Ti2Pt2SnSi (space group Pm), antimony-for-silicon substitution (Sb_Si), Wyckoff position 1b at (0.62, 0.5, 0.37), most favourable chemical potential limit for the defect by r²SCAN with HSE06 band edges (remark: further charges may be stable) → ΔEf(q = +1) with the Fermi energy at the VBM -1.02 eV, ΔEf(q = 0) with the Fermi energy at the VBM 0.39 eV
Ca2Al2Hf2O9 (space group Pbcn), erbium-for-calcium substitution (Er_Ca), in the growth regime where the defect forms most readily by r²SCAN with HSE06 band edges → ΔEf(q = +1) with the Fermi energy at the VBM -4.25 eV, ΔEf(q = 0) with the Fermi energy at the VBM 1.75 eV, ΔEf(q = -1) with the Fermi energy at the VBM 7.81 eV
MgGeP2 (space group I-42d), phosphorus self-interstitial (P_i), in the growth regime where the defect forms most readily by r²SCAN with HSE06 band edges → ΔEf(q = -3) with the Fermi energy at the VBM 8.81 eV
Li2MgSi (space group P-43m), silicon monovacancy (V_Si), in the growth regime where the defect forms most readily by r²SCAN with HSE06 band edges (remark: further charges may be stable) → ΔEf(q = +2) with the Fermi energy at the VBM 0.86 eV, ΔEf(q = +1) with the Fermi energy at the VBM 1.29 eV, ΔEf(q = 0) with the Fermi energy at the VBM 1.77 eV